Task: estimate the HSE06 result for a (100) slab of intermetallic IrRh₃ (I4/mmm, tetragonal) (9.5 Å slab).
Answer: calculated band gap 0.00 eV